Ca2TaN3 (Cc, monoclinic) | GGA-PBE | ΔE_f -1.24 eV atom⁻¹